Relaxed structures from a DFT study of these cases:
- a 2-atom Sb cluster on hydroxylated α-Al2O3(0001), with 15.3 bridging OH per nm²
- a single Sb adatom on hydroxylated α-Al2O3(0001), with 15.3 bridging OH per nm²
- a 3-atom Sb cluster on hydroxylated α-Al2O3(0001), with 15.3 bridging OH per nm²
- a 4-atom Sb cluster on hydroxylated α-Al2O3(0001), with 15.3 bridging OH per nm²
- a 5-atom Sb cluster on hydroxylated α-Al2O3(0001), with 15.3 bridging OH per nm²
- a 6-atom Sb cluster on hydroxylated α-Al2O3(0001), with 15.3 bridging OH per nm²

They can include metastable forms and reference structures, such as a clean host or a free molecule. Learned potentials proposed many of the starting structures, and made any amorphous part.

A slab (Al49H21O84Sb5, net moment 1 μB), relaxed in r2SCAN+rVV10 with the first 35 atoms held:
159
Lattice="12.5758 0 0 -6.2879 10.891 0 0 0 26" pbc="T T F"
Al 0.001 0 2
Al 8.085 1.556 2
Al 3.594 3.112 2
Al -0.897 4.668 2
Al 7.187 6.224 2
Al 2.696 7.78 2
Al -1.796 9.336 2
O 11.002 0.59 2.137
O 1.299 1.069 2.137
O 3.871 1.453 2.137
O 6.511 2.146 2.137
O 9.383 2.625 2.137
O -0.621 3.009 2.137
O 2.019 3.702 2.137
O 4.892 4.181 2.137
O 7.464 4.565 2.137
O -2.472 5.258 2.137
O 0.401 5.737 2.137
O 2.972 6.121 2.137
O 5.612 6.814 2.137
O -4.091 7.293 2.137
O -1.519 7.677 2.137
O 1.121 8.369 2.137
O 3.994 8.848 2.137
O 6.565 9.233 2.137
O -3.37 9.925 2.137
O -0.498 10.404 2.137
O 2.074 10.788 2.137
Al 5.39 1.038 3.002
Al 0.899 2.594 3.002
Al 8.984 4.149 3.002
Al 4.492 5.705 3.002
Al 0.001 7.261 3.002
Al -4.49 8.817 3.002
Al 3.594 10.373 3.002
Al 2.696 0.519 3.279
Al 10.78 2.075 3.279
Al 6.289 3.631 3.279
Al 1.797 5.187 3.279
Al -2.694 6.743 3.279
Al 5.39 8.298 3.279
Al 0.899 9.854 3.279
O 4.276 0.065 4.281
O 6.788 0.559 4.277
O 9.598 0.932 4.279
O -0.216 1.621 4.28
O 2.297 2.115 4.278
O 5.106 2.488 4.279
O 7.868 3.177 4.279
O 10.382 3.671 4.277
O 0.615 4.044 4.278
O 3.377 4.733 4.281
O 5.89 5.227 4.277
O 8.699 5.6 4.278
O -1.113 6.289 4.28
O 1.399 6.783 4.279
O 4.207 7.156 4.279
O 6.97 7.845 4.28
O -3.092 8.339 4.278
O -0.283 8.712 4.28
O 2.479 9.4 4.281
O 4.992 9.894 4.278
O -4.774 10.268 4.278
Al -6.286 10.889 5.148
Al 8.085 1.556 5.15
Al 3.595 3.11 5.153
Al -0.897 4.668 5.15
Al 7.187 6.222 5.151
Al 2.696 7.778 5.154
Al -1.795 9.334 5.153
Al 5.388 1.037 5.611
Al 0.897 2.594 5.609
Al 8.979 4.152 5.609
Al 4.488 5.706 5.611
Al -0.002 7.262 5.612
Al -4.492 8.816 5.61
Al 3.589 10.373 5.611
O 8.359 0.12 6.463
O 11.186 0.476 6.47
O 1.114 0.963 6.465
O 3.87 1.677 6.465
O 6.693 2.032 6.469
O 9.193 2.52 6.46
O -0.623 3.231 6.461
O 2.202 3.588 6.47
O 4.705 4.076 6.467
O 7.46 4.787 6.461
O -2.287 5.148 6.464
O 0.214 5.631 6.467
O 2.971 6.344 6.465
O 5.795 6.701 6.468
O 8.297 7.188 6.464
O -1.52 7.899 6.466
O 1.305 8.257 6.47
O 3.807 8.745 6.468
O 6.563 9.455 6.462
O -3.186 9.812 6.468
O -0.684 10.299 6.468
Al 2.7 0.517 7.388
Al 10.775 2.075 7.38
Al 6.288 3.629 7.39
Al 1.798 5.184 7.391
Al -2.695 6.741 7.389
Al 5.39 8.296 7.388
Al 0.9 9.851 7.392
Al 12.56 0.014 7.714
Al 8.062 1.572 7.719
Al 3.572 3.132 7.724
Al -0.919 4.688 7.72
Al 7.162 6.243 7.721
Al 2.672 7.798 7.726
Al -1.817 9.353 7.724
O 6.942 0.442 8.616
O 9.607 1.102 8.563
O -0.407 1.552 8.609
O 2.447 1.998 8.614
H 0.34 2.178 8.613
O 5.113 2.656 8.572
O 7.665 3.095 8.626
O 10.521 3.556 8.588
H 8.418 3.711 8.639
O 0.621 4.205 8.565
O 3.17 4.652 8.63
O 6.043 5.109 8.613
O 8.705 5.769 8.557
O -1.322 6.204 8.635
O 1.546 6.664 8.61
O 4.216 7.326 8.57
O 6.763 7.766 8.626
O -2.945 8.222 8.609
H 7.523 8.374 8.647
O -0.277 8.879 8.572
O 2.272 9.32 8.631
O 5.152 9.783 8.623
O -4.765 10.434 8.566
O -2.218 10.876 8.63
H 4.824 0.598 8.655
H 3.922 5.268 8.655
H -0.569 6.818 8.661
H 3.025 9.935 8.661
H 7.343 0.158 9.441
H 2.85 1.709 9.437
H 6.444 4.835 9.442
H 1.928 6.382 9.445
H -2.561 7.935 9.441
H 5.573 9.469 9.428
H 9.745 1.375 9.473
H 5.273 2.93 9.475
H -1.719 3.31 9.455
H 0.782 4.446 9.478
H 8.861 5.998 9.474
H 4.379 7.582 9.477
H -0.113 9.143 9.477
H -4.586 10.67 9.476
Sb -0.586 1.367 11.56
Sb 9.037 4.217 11.879
Sb -0.738 4.13 12.322
Sb 9.245 1.441 12.412
Sb 11.367 2.045 14.244

A slab (Al49H21O84Sb5, net moment 1 μB), relaxed in r2SCAN+rVV10 with the first 35 atoms held:
159
Lattice="12.5758 0 0 -6.2879 10.891 0 0 0 26" pbc="T T F"
Al 0.001 0 2
Al 8.085 1.556 2
Al 3.594 3.112 2
Al -0.897 4.668 2
Al 7.187 6.224 2
Al 2.696 7.78 2
Al -1.796 9.336 2
O 11.002 0.59 2.137
O 1.299 1.069 2.137
O 3.871 1.453 2.137
O 6.511 2.146 2.137
O 9.383 2.625 2.137
O -0.621 3.009 2.137
O 2.019 3.702 2.137
O 4.892 4.181 2.137
O 7.464 4.565 2.137
O -2.472 5.258 2.137
O 0.401 5.737 2.137
O 2.972 6.121 2.137
O 5.612 6.814 2.137
O -4.091 7.293 2.137
O -1.519 7.677 2.137
O 1.121 8.369 2.137
O 3.994 8.848 2.137
O 6.565 9.233 2.137
O -3.37 9.925 2.137
O -0.498 10.404 2.137
O 2.074 10.788 2.137
Al 5.39 1.038 3.002
Al 0.899 2.594 3.002
Al 8.984 4.149 3.002
Al 4.492 5.705 3.002
Al 0.001 7.261 3.002
Al -4.49 8.817 3.002
Al 3.594 10.373 3.002
Al 2.695 0.52 3.28
Al 10.779 2.075 3.279
Al 6.289 3.632 3.281
Al 1.797 5.187 3.28
Al -2.694 6.741 3.28
Al 5.39 8.298 3.281
Al 0.901 9.854 3.279
O 4.274 0.066 4.283
O 6.786 0.558 4.279
O 9.598 0.932 4.276
O -0.215 1.621 4.278
O 2.299 2.114 4.28
O 5.102 2.486 4.283
O 7.868 3.176 4.279
O 10.381 3.67 4.276
O 0.614 4.043 4.278
O 3.378 4.733 4.279
O 5.89 5.226 4.279
O 8.698 5.6 4.277
O -1.114 6.289 4.278
O 1.399 6.782 4.275
O 4.209 7.155 4.278
O 6.971 7.847 4.281
O -3.094 8.344 4.283
O -0.281 8.714 4.275
O 2.482 9.4 4.278
O 4.994 9.894 4.278
O -4.772 10.268 4.283
Al -0.001 0 5.147
Al -1.789 9.334 5.141
Al 8.087 1.554 5.151
Al 3.591 3.115 5.152
Al -0.899 4.666 5.152
Al 7.187 6.223 5.153
Al 2.698 7.776 5.152
Al 5.389 1.04 5.609
Al 0.893 2.601 5.61
Al 8.979 4.147 5.611
Al 4.489 5.706 5.615
Al 0.004 7.254 5.608
Al -4.493 8.819 5.616
Al 3.591 10.37 5.611
O -1.524 7.897 6.445
O 8.357 0.119 6.455
O 11.185 0.477 6.464
O 1.107 0.967 6.459
O 3.872 1.66 6.487
O 6.692 2.035 6.465
O 9.196 2.516 6.463
O -0.626 3.229 6.463
O 2.207 3.589 6.464
O 4.708 4.07 6.465
O 7.461 4.788 6.463
O -2.29 5.142 6.46
O 0.214 5.625 6.46
O 2.969 6.34 6.462
O 5.797 6.701 6.469
O 8.298 7.186 6.459
O 1.31 8.259 6.451
O 3.812 8.74 6.464
O 6.569 9.458 6.47
O -3.184 9.831 6.495
O -0.694 10.301 6.472
Al 2.668 0.531 7.379
Al 10.776 2.072 7.395
Al 6.295 3.628 7.393
Al 1.795 5.183 7.405
Al -2.698 6.73 7.382
Al 5.391 8.293 7.398
Al 0.911 9.847 7.38
Al 12.544 0.017 7.714
Al 8.063 1.573 7.721
Al 3.581 3.14 7.721
Al -0.922 4.684 7.722
Al 7.165 6.242 7.726
Al 2.676 7.794 7.722
Al -1.797 9.315 7.699
O -0.262 8.867 8.544
O 6.918 0.444 8.578
H 4.922 0.575 8.63
O 9.6 1.094 8.566
O -0.423 1.538 8.623
O 2.446 2.001 8.582
H 0.308 2.179 8.639
O 5.112 2.652 8.583
O 7.662 3.091 8.627
O -2.053 3.555 8.602
O 0.613 4.212 8.576
O 3.167 4.646 8.63
O 6.041 5.106 8.61
O 8.705 5.773 8.571
O -1.328 6.211 8.608
O 1.534 6.672 8.579
H -0.572 6.822 8.64
O 4.215 7.321 8.568
O 6.765 7.764 8.629
O -2.953 8.229 8.567
O 2.27 9.318 8.615
O 5.144 9.778 8.61
O -4.766 10.47 8.601
H 8.418 3.704 8.655
H 3.903 5.279 8.675
H 7.526 8.368 8.664
H 3.018 9.937 8.659
O -2.136 10.856 8.714
H 7.234 0.171 9.447
H 6.43 4.839 9.446
H -2.642 7.962 9.44
H 5.516 9.496 9.449
H 9.759 1.328 9.48
H 2.681 1.854 9.502
H 5.261 2.958 9.478
H -1.694 3.306 9.457
H 0.747 4.481 9.489
H 8.883 6.023 9.479
H 1.794 6.464 9.482
H 4.362 7.542 9.487
H -0.064 9.1 9.456
H -4.747 10.867 9.475
Sb -2.353 10.86 11.102
Sb -0.322 7.727 12.026
Sb -3.07 8.362 12.067
Sb 0.208 10.497 12.075
Sb 1.144 5.652 12.313

A slab (Al49H21O84Sb5, net moment 1 μB), relaxed in r2SCAN+rVV10 with the first 35 atoms held:
159
Lattice="12.5758 0 0 -6.2879 10.891 0 0 0 26" pbc="T T F"
Al 0.001 0 2
Al 8.085 1.556 2
Al 3.594 3.112 2
Al -0.897 4.668 2
Al 7.187 6.224 2
Al 2.696 7.78 2
Al -1.796 9.336 2
O 11.002 0.59 2.137
O 1.299 1.069 2.137
O 3.871 1.453 2.137
O 6.511 2.146 2.137
O 9.383 2.625 2.137
O -0.621 3.009 2.137
O 2.019 3.702 2.137
O 4.892 4.181 2.137
O 7.464 4.565 2.137
O -2.472 5.258 2.137
O 0.401 5.737 2.137
O 2.972 6.121 2.137
O 5.612 6.814 2.137
O -4.091 7.293 2.137
O -1.519 7.677 2.137
O 1.121 8.369 2.137
O 3.994 8.848 2.137
O 6.565 9.233 2.137
O -3.37 9.925 2.137
O -0.498 10.404 2.137
O 2.074 10.788 2.137
Al 5.39 1.038 3.002
Al 0.899 2.594 3.002
Al 8.984 4.149 3.002
Al 4.492 5.705 3.002
Al 0.001 7.261 3.002
Al -4.49 8.817 3.002
Al 3.594 10.373 3.002
Al 2.693 0.52 3.28
Al 10.78 2.075 3.28
Al 6.29 3.631 3.281
Al 1.797 5.19 3.282
Al -2.694 6.741 3.282
Al 5.389 8.298 3.284
Al 0.903 9.852 3.28
O 4.275 0.066 4.284
O 6.787 0.555 4.274
O 9.6 0.931 4.274
O -0.218 1.625 4.277
O 2.298 2.116 4.276
O 5.101 2.486 4.28
O 7.869 3.176 4.278
O 10.382 3.672 4.279
O 0.609 4.046 4.281
O 3.378 4.734 4.275
O 5.894 5.224 4.28
O 8.698 5.6 4.282
O -1.117 6.294 4.283
O 1.401 6.783 4.277
O 4.212 7.154 4.28
O 6.974 7.845 4.282
O -3.093 8.344 4.284
O -0.281 8.714 4.279
O 2.484 9.397 4.28
O 4.997 9.892 4.277
O -4.772 10.27 4.286
Al 8.091 1.55 5.142
Al 3.588 3.119 5.143
Al -1.788 9.335 5.141
Al 12.571 0.004 5.155
Al -0.904 4.674 5.162
Al 7.187 6.225 5.155
Al 2.701 7.776 5.165
Al 5.391 1.036 5.601
Al 0.884 2.612 5.605
Al 8.987 4.144 5.612
Al 4.496 5.708 5.612
Al 0.009 7.261 5.615
Al -4.489 8.818 5.613
Al 3.598 10.36 5.618
O 8.357 0.112 6.449
O 6.694 2.025 6.449
O 11.192 0.468 6.462
O 1.094 0.979 6.451
O 3.864 1.665 6.471
O 9.197 2.513 6.464
O -0.63 3.231 6.478
O 2.203 3.594 6.46
O 4.708 4.064 6.459
O 7.463 4.768 6.472
O -2.29 5.142 6.474
O 0.215 5.63 6.461
O 2.981 6.337 6.461
O 5.809 6.686 6.476
O 8.304 7.186 6.469
O -1.525 7.913 6.459
O 1.315 8.253 6.462
O 3.822 8.733 6.471
O 6.579 9.448 6.472
O -3.176 9.84 6.491
O -0.684 10.301 6.473
Al 2.653 0.562 7.342
Al 10.784 2.063 7.39
Al 6.285 3.603 7.379
Al 1.806 5.213 7.402
Al -2.689 6.753 7.388
Al 5.415 8.294 7.412
Al 0.923 9.831 7.4
Al 8.065 1.535 7.702
Al 3.572 3.124 7.709
Al -0.887 4.691 7.741
Al 7.191 6.186 7.726
Al -1.778 9.347 7.699
Al 6.28 10.883 7.739
Al 2.717 7.789 7.754
O 9.61 1.115 8.548
O 5.106 2.632 8.548
O 6.912 0.438 8.57
H 4.939 0.655 8.599
O -0.434 1.522 8.619
H 0.397 2.011 8.638
O 2.377 2.049 8.573
O 7.649 3.059 8.604
O -2.075 3.6 8.629
H 8.478 3.554 8.627
O 0.645 4.347 8.626
O 3.186 4.633 8.615
H 4.009 5.136 8.611
O 6.011 5.094 8.614
O 8.732 5.898 8.623
O -1.321 6.24 8.585
O 1.56 6.69 8.58
O 4.251 7.435 8.618
O 6.758 7.682 8.643
O -2.991 8.319 8.596
O -0.272 8.874 8.568
O 2.285 9.329 8.6
O 5.166 9.776 8.592
O -4.704 10.549 8.595
O 4.173 0.037 8.682
H -0.558 6.838 8.653
H -4.37 9.647 8.665
H 3.039 9.94 8.652
H 7.599 8.097 8.852
H 1.053 3.555 8.979
H 9.173 5.135 9.004
H 4.652 6.702 9.084
H 7.169 0.226 9.474
H 9.751 1.25 9.489
H 2.601 1.768 9.479
H 5.244 2.794 9.485
H -1.753 3.319 9.493
H 6.341 4.834 9.483
H 1.754 6.37 9.463
H -2.723 7.999 9.466
H -0.132 9.067 9.498
H 5.359 9.472 9.48
Sb -2.559 10.801 10.873
Sb 7.138 3.116 11.777
Sb 2.175 10.352 11.949
Sb 5.915 0.651 12.369
Sb 9.537 1.948 12.373

A slab (Al49H21O84Sb5, net moment 1 μB), relaxed in PBEsol with the first 35 atoms held:
159
Lattice="12.5758 0 0 -6.2879 10.891 0 0 0 26" pbc="T T F"
Al 0.001 0 2
Al 8.085 1.556 2
Al 3.594 3.112 2
Al -0.897 4.668 2
Al 7.187 6.224 2
Al 2.696 7.78 2
Al -1.796 9.336 2
O 11.002 0.59 2.137
O 1.299 1.069 2.137
O 3.871 1.453 2.137
O 6.511 2.146 2.137
O 9.383 2.625 2.137
O -0.621 3.009 2.137
O 2.019 3.702 2.137
O 4.892 4.181 2.137
O 7.464 4.565 2.137
O -2.472 5.258 2.137
O 0.401 5.737 2.137
O 2.972 6.121 2.137
O 5.612 6.814 2.137
O -4.091 7.293 2.137
O -1.519 7.677 2.137
O 1.121 8.369 2.137
O 3.994 8.848 2.137
O 6.565 9.233 2.137
O -3.37 9.925 2.137
O -0.498 10.404 2.137
O 2.074 10.788 2.137
Al 5.39 1.038 3.002
Al 0.899 2.594 3.002
Al 8.984 4.149 3.002
Al 4.492 5.705 3.002
Al 0.001 7.261 3.002
Al -4.49 8.817 3.002
Al 3.594 10.373 3.002
Al 2.695 0.519 3.293
Al 10.78 2.075 3.293
Al 6.289 3.631 3.293
Al 1.797 5.187 3.293
Al -2.694 6.743 3.293
Al 5.39 8.299 3.293
Al 0.899 9.854 3.293
O 4.273 0.067 4.291
O 6.786 0.557 4.287
O 9.6 0.933 4.287
O -0.217 1.624 4.29
O 2.296 2.113 4.288
O 5.108 2.489 4.289
O 7.867 3.179 4.29
O 10.381 3.669 4.288
O 0.618 4.044 4.289
O 3.376 4.735 4.291
O 5.889 5.226 4.289
O 8.703 5.6 4.289
O -1.115 6.29 4.29
O 1.398 6.78 4.288
O 4.211 7.156 4.29
O 6.968 7.846 4.291
O -3.094 8.336 4.289
O -0.281 8.712 4.289
O 2.477 9.402 4.289
O 4.99 9.892 4.288
O -4.773 10.267 4.289
Al 0 -0.001 5.164
Al 8.085 1.554 5.164
Al 3.594 3.11 5.166
Al -0.896 4.665 5.166
Al 7.188 6.222 5.162
Al 2.696 7.778 5.164
Al -1.795 9.334 5.165
Al 5.386 1.038 5.624
Al 0.896 2.593 5.625
Al 8.982 4.148 5.623
Al 4.488 5.706 5.625
Al -0.003 7.26 5.624
Al -4.494 8.818 5.623
Al 3.589 10.375 5.624
O 8.355 0.121 6.477
O 11.189 0.48 6.482
O 1.113 0.962 6.486
O 3.868 1.679 6.482
O 6.693 2.034 6.487
O 9.195 2.518 6.483
O -0.623 3.232 6.482
O 2.204 3.588 6.489
O 4.705 4.077 6.487
O 7.461 4.789 6.479
O -2.287 5.144 6.487
O 0.214 5.63 6.486
O 2.968 6.344 6.481
O 5.797 6.702 6.494
O 8.299 7.187 6.486
O -1.521 7.901 6.481
O 1.303 8.255 6.488
O 3.803 8.742 6.482
O 6.56 9.454 6.482
O -3.187 9.812 6.489
O -0.685 10.299 6.485
Al 2.697 0.518 7.41
Al 10.779 2.073 7.41
Al 6.288 3.629 7.406
Al 1.797 5.183 7.41
Al -2.689 6.741 7.406
Al 5.382 8.3 7.409
Al 0.899 9.852 7.408
Al 12.554 0.023 7.749
Al 7.17 6.237 7.743
Al 2.669 7.797 7.749
Al 8.058 1.576 7.75
Al 3.569 3.132 7.753
Al -0.921 4.686 7.753
Al -1.819 9.357 7.75
O 6.934 0.436 8.648
O 9.607 1.083 8.579
O 2.44 1.992 8.645
O 5.117 2.644 8.598
O 10.521 3.551 8.641
O 0.624 4.194 8.599
O 8.714 5.75 8.593
O 1.544 6.66 8.649
O 4.218 7.312 8.6
O -2.944 8.216 8.65
H 7.541 8.425 8.639
O -0.275 8.863 8.598
O 5.118 9.782 8.621
O -4.765 10.409 8.591
H 4.838 0.619 8.673
O -0.419 1.547 8.665
H 0.347 2.172 8.678
O 7.666 3.108 8.657
H 8.443 3.718 8.665
O 3.175 4.662 8.662
O 6.051 5.109 8.663
H 3.937 5.288 8.676
O -1.315 6.218 8.661
H -0.547 6.839 8.672
O 6.787 7.782 8.653
O 2.277 9.328 8.66
H 3.044 9.951 8.656
O -2.214 10.885 8.661
H 6.532 4.752 9.43
H -2.483 7.886 9.44
H 7.387 0.125 9.451
H 9.782 1.278 9.514
H 2.874 1.669 9.452
H 5.28 2.942 9.504
H -1.634 3.222 9.452
H 0.79 4.491 9.503
H 8.895 6.021 9.503
H 1.992 6.341 9.451
H 4.353 7.606 9.517
H -0.112 9.173 9.5
H 5.46 9.535 9.499
H -4.603 10.665 9.511
Sb 6.525 7.684 11.539
Sb 3.882 10.783 12.048
Sb -5.923 10.415 12.412
Sb 3.825 7.999 12.487
Sb 6.034 8.325 14.267

A slab (Al49H21O84Sb5, net moment 1 μB), relaxed in rev-vdW-DF2 with the first 35 atoms held:
159
Lattice="12.5758 0 0 -6.2879 10.891 0 0 0 26" pbc="T T F"
Al 0.001 0 2
Al 8.085 1.556 2
Al 3.594 3.112 2
Al -0.897 4.668 2
Al 7.187 6.224 2
Al 2.696 7.78 2
Al -1.796 9.336 2
O 11.002 0.59 2.137
O 1.299 1.069 2.137
O 3.871 1.453 2.137
O 6.511 2.146 2.137
O 9.383 2.625 2.137
O -0.621 3.009 2.137
O 2.019 3.702 2.137
O 4.892 4.181 2.137
O 7.464 4.565 2.137
O -2.472 5.258 2.137
O 0.401 5.737 2.137
O 2.972 6.121 2.137
O 5.612 6.814 2.137
O -4.091 7.293 2.137
O -1.519 7.677 2.137
O 1.121 8.369 2.137
O 3.994 8.848 2.137
O 6.565 9.233 2.137
O -3.37 9.925 2.137
O -0.498 10.404 2.137
O 2.074 10.788 2.137
Al 5.39 1.038 3.002
Al 0.899 2.594 3.002
Al 8.984 4.149 3.002
Al 4.492 5.705 3.002
Al 0.001 7.261 3.002
Al -4.49 8.817 3.002
Al 3.594 10.373 3.002
Al 2.695 0.519 3.301
Al 10.78 2.075 3.3
Al 6.289 3.631 3.3
Al 1.797 5.187 3.301
Al -2.694 6.742 3.3
Al 5.39 8.299 3.3
Al 0.899 9.854 3.3
O 4.273 0.066 4.301
O 6.788 0.558 4.296
O 9.598 0.934 4.297
O -0.217 1.622 4.299
O 2.298 2.113 4.298
O 5.107 2.49 4.299
O 7.866 3.178 4.299
O 10.382 3.669 4.298
O 0.617 4.046 4.299
O 3.375 4.733 4.301
O 5.89 5.225 4.298
O 8.701 5.602 4.298
O -1.116 6.289 4.301
O 1.399 6.781 4.297
O 4.209 7.157 4.298
O 6.968 7.845 4.299
O -3.092 8.337 4.298
O -0.282 8.713 4.298
O 2.476 9.401 4.299
O 4.993 9.893 4.295
O -4.773 10.269 4.298
Al 8.085 1.555 5.178
Al 3.594 3.11 5.181
Al -0.896 4.666 5.181
Al 7.187 6.222 5.176
Al 2.696 7.779 5.178
Al -1.794 9.334 5.18
Al -6.287 10.89 5.178
Al 5.387 1.038 5.64
Al 0.896 2.593 5.641
Al 8.982 4.149 5.639
Al 4.487 5.705 5.64
Al -0.002 7.26 5.64
Al -4.493 8.818 5.638
Al 3.59 10.375 5.639
O 8.357 0.119 6.5
O 11.188 0.483 6.5
O 1.114 0.964 6.507
O 3.869 1.676 6.505
O 6.692 2.037 6.507
O 9.197 2.52 6.502
O -0.622 3.231 6.505
O 2.202 3.591 6.51
O 4.708 4.077 6.508
O 7.461 4.788 6.502
O -2.288 5.147 6.507
O 0.216 5.631 6.507
O 2.97 6.343 6.505
O 5.795 6.7 6.512
O 8.303 7.186 6.505
O -1.52 7.9 6.505
O 1.302 8.258 6.508
O 3.805 8.743 6.5
O 6.564 9.454 6.501
O -3.187 9.813 6.509
O -0.683 10.299 6.506
Al 2.697 0.518 7.438
Al 10.779 2.074 7.436
Al 6.289 3.63 7.435
Al 1.799 5.185 7.439
Al -2.688 6.741 7.434
Al 5.385 8.3 7.429
Al 0.9 9.853 7.437
Al 12.554 0.023 7.773
Al 8.059 1.577 7.774
Al 3.57 3.132 7.78
Al -0.92 4.686 7.779
Al 7.171 6.239 7.768
Al 2.671 7.798 7.774
Al -1.818 9.357 7.777
O 9.606 1.086 8.608
O 5.117 2.643 8.627
O 0.625 4.194 8.627
O 8.714 5.75 8.621
O 4.22 7.307 8.619
O -0.274 8.863 8.628
O 5.12 9.783 8.648
O -4.766 10.411 8.618
O 6.929 0.444 8.674
H 4.835 0.612 8.719
O -0.421 1.542 8.698
O 2.432 2 8.67
H 0.343 2.164 8.724
O 7.666 3.104 8.689
O 10.516 3.557 8.669
H 8.438 3.716 8.71
O 3.173 4.657 8.696
O 6.039 5.119 8.684
H 3.934 5.281 8.725
O -1.316 6.214 8.694
O 1.539 6.668 8.675
H -0.551 6.833 8.719
O 6.785 7.781 8.676
O -2.953 8.224 8.675
H 7.541 8.415 8.676
O 2.28 9.327 8.69
H 3.044 9.948 8.7
O -2.215 10.882 8.693
H 7.339 0.162 9.507
H 9.771 1.293 9.541
H 2.825 1.706 9.508
H 5.279 2.912 9.542
H -1.674 3.259 9.507
H 0.79 4.463 9.541
H 6.475 4.792 9.489
H 8.896 5.991 9.539
H 1.946 6.378 9.508
H 4.354 7.586 9.54
H -2.538 7.924 9.5
H -0.112 9.144 9.539
H 5.455 9.539 9.527
H -4.6 10.652 9.541
Sb 6.558 7.609 11.619
Sb 3.831 10.721 12.057
Sb -5.935 10.387 12.435
Sb 3.804 7.901 12.498
Sb 5.998 8.3 14.344

A slab (Al49H21O84Sb6), relaxed in r2SCAN+rVV10 with the first 35 atoms held:
160
Lattice="12.5758 0 0 -6.2879 10.891 0 0 0 26" pbc="T T F"
Al 0.001 0 2
Al 8.085 1.556 2
Al 3.594 3.112 2
Al -0.897 4.668 2
Al 7.187 6.224 2
Al 2.696 7.78 2
Al -1.796 9.336 2
O 11.002 0.59 2.137
O 1.299 1.069 2.137
O 3.871 1.453 2.137
O 6.511 2.146 2.137
O 9.383 2.625 2.137
O -0.621 3.009 2.137
O 2.019 3.702 2.137
O 4.892 4.181 2.137
O 7.464 4.565 2.137
O -2.472 5.258 2.137
O 0.401 5.737 2.137
O 2.972 6.121 2.137
O 5.612 6.814 2.137
O -4.091 7.293 2.137
O -1.519 7.677 2.137
O 1.121 8.369 2.137
O 3.994 8.848 2.137
O 6.565 9.233 2.137
O -3.37 9.925 2.137
O -0.498 10.404 2.137
O 2.074 10.788 2.137
Al 5.39 1.038 3.002
Al 0.899 2.594 3.002
Al 8.984 4.149 3.002
Al 4.492 5.705 3.002
Al 0.001 7.261 3.002
Al -4.49 8.817 3.002
Al 3.594 10.373 3.002
Al 2.695 0.519 3.28
Al 10.78 2.074 3.28
Al 6.289 3.631 3.28
Al 1.797 5.187 3.279
Al -2.695 6.743 3.279
Al 5.391 8.299 3.28
Al 0.899 9.854 3.28
O 4.276 0.066 4.28
O 6.789 0.559 4.279
O 9.598 0.933 4.279
O -0.215 1.622 4.282
O 2.297 2.116 4.278
O 5.107 2.488 4.279
O 7.87 3.177 4.281
O 10.382 3.672 4.28
O 0.616 4.044 4.28
O 3.378 4.731 4.279
O 5.891 5.226 4.276
O 8.701 5.599 4.28
O -1.116 6.289 4.281
O 1.397 6.782 4.277
O 4.207 7.155 4.276
O 6.971 7.845 4.279
O -3.092 8.339 4.278
O -0.285 8.711 4.28
O 2.478 9.401 4.279
O 4.991 9.895 4.279
O -4.776 10.268 4.278
Al 3.597 3.11 5.149
Al -0.898 4.667 5.149
Al 7.188 6.222 5.149
Al 2.696 7.778 5.148
Al 8.086 1.555 5.153
Al -1.797 9.335 5.152
Al -6.287 10.889 5.154
Al 5.389 1.037 5.612
Al 0.897 2.591 5.611
Al 8.981 4.151 5.614
Al 4.492 5.706 5.606
Al -0.005 7.265 5.609
Al -4.495 8.818 5.612
Al 3.591 10.373 5.613
O 8.36 0.121 6.465
O 11.186 0.477 6.469
O 1.112 0.965 6.469
O 3.867 1.676 6.461
O 6.696 2.033 6.468
O 9.199 2.521 6.467
O -0.623 3.231 6.463
O 2.206 3.589 6.47
O 4.706 4.076 6.467
O 7.461 4.788 6.461
O -2.287 5.148 6.48
O 0.207 5.631 6.463
O 2.969 6.34 6.453
O 5.797 6.701 6.461
O 8.298 7.187 6.462
O -1.523 7.894 6.47
O 1.304 8.259 6.464
O 3.807 8.739 6.462
O 6.562 9.457 6.463
O -3.186 9.816 6.463
O -0.684 10.296 6.465
Al 2.695 0.517 7.392
Al 10.78 2.07 7.391
Al 6.294 3.628 7.392
Al 1.795 5.186 7.37
Al -2.704 6.745 7.398
Al 5.391 8.296 7.391
Al 0.899 9.852 7.393
Al 12.552 0.016 7.729
Al 8.063 1.574 7.726
Al 3.58 3.123 7.717
Al -0.912 4.676 7.715
Al 7.161 6.243 7.717
Al 2.677 7.799 7.716
Al -1.82 9.356 7.721
O 4.216 7.312 8.55
O 6.936 0.441 8.61
O 9.605 1.104 8.573
O -0.422 1.541 8.63
O 2.454 2.008 8.619
O 5.117 2.654 8.566
O 7.661 3.096 8.629
O -2.033 3.558 8.62
O 0.634 4.213 8.564
O 3.199 4.673 8.614
O 6.036 5.112 8.604
H 3.949 5.298 8.574
O 8.701 5.772 8.569
O -1.298 6.209 8.644
O 1.537 6.662 8.571
H -0.553 6.84 8.646
O 6.762 7.762 8.622
O -2.952 8.227 8.595
O -0.281 8.877 8.57
O 2.275 9.318 8.623
O 5.135 9.775 8.607
O -4.768 10.44 8.57
O -2.22 10.877 8.626
H 4.823 0.598 8.655
H 0.335 2.15 8.656
H 8.411 3.713 8.665
H 7.513 8.379 8.651
H 3.033 9.927 8.656
H 7.314 0.162 9.448
H 2.853 1.71 9.441
H -1.631 3.252 9.438
H 6.406 4.841 9.449
H 1.868 6.39 9.432
H 9.763 1.363 9.481
H 5.287 2.885 9.481
H 0.785 4.477 9.474
H 8.805 6.043 9.485
H 4.402 7.459 9.479
H -2.641 8.03 9.485
H -0.158 9.142 9.484
H 5.491 9.484 9.45
H -4.601 10.676 9.482
Sb -1.776 5.916 11.428
Sb 3.648 4.649 11.506
Sb 1.499 7.823 11.758
Sb 0.921 5.284 12.43
Sb 4.226 6.999 12.605
Sb -1.32 8.251 12.604
